First-principles data

| Crystal | Symmetry | System | Theory | Result | experiment |
|---|---|---|---|---|---|
| Mn1 Pt1 | Pm-3m | on the lattice of NiMn | DFT-PBEsol | density of states within about 0.2 eV of the Fermi energy 1.206 states/eV per atom; average v_F 3.998 10⁵ m/s; spin polarisation of the electronic states near the Fermi level -28.19 %; maximum spin magnetic moment on a single atom 3.173 μB | unstrained Mn1 Pt1 (P4/mmm): ordered moment 4.3 μB (for Mn, neutron diffraction) |
| Ag1 Pd1 | P-6m2 | - | MS2 | density of states within about 0.2 eV of the Fermi energy 0.471 states/eV per atom; average v_F 6.871 10⁵ m/s | - |
| ordered NbGa0.5Al1.5 | R-3m | - | HISS | density of states within about 0.2 eV of the Fermi energy 0.451 states/eV per atom | - |
| Ag1 Ca6 Pt1 | Amm2 | +2.25% uniaxial strain along [010], other dimensions held | r2SCAN+SOC | density of states within about 0.2 eV of the Fermi energy 0.686 states/eV per atom; energy difference ΔE with respect to the unstrained lattice 2.215 meV per atom; tension-positive uniaxial stress 0.999 GPa | - |
| fcc elemental ruthenium | - | - | HSE12s | density of states within about 0.2 eV of the Fermi energy 0.798 states/eV per atom; average v_F 9.265 10⁵ m/s | - |
| Al2 As4 In3 N1 | R3m | - | rSCAN | density of states within about 0.2 eV of the Fermi energy 0.051 states/eV per atom | - |
| Mo2 Ni1 | I4/mcm | - | DFT-r2SCAN | density of states within about 0.2 eV of the Fermi energy 0.975 states/eV per atom | - |
| N1 Ta1 W1 | P4/nmm | - | TPSS | density of states within about 0.2 eV of the Fermi energy 0.244 states/eV per atom | - |
| TiRu5Si4 | P4/mmm | - | WC | density of states within about 0.2 eV of the Fermi energy 0.211 states/eV per atom | - |
| Hf2NiAg | Fm-3m | - | OFR2 | density of states within about 0.2 eV of the Fermi energy 1.127 states/eV per atom; average v_F 3.460 10⁵ m/s | - |
| Cd4 Se2 Sn1 Te3 | Cm | on the lattice of SnGe4Se2Te3 | DFT-HSE06 | density of states within about 0.2 eV of the Fermi energy 0.117 states/eV per atom | - |
| Ti3Mo2Pt | P4/mmm | at 4 GPa | TM | density of states within about 0.2 eV of the Fermi energy 0.983 states/eV per atom | - |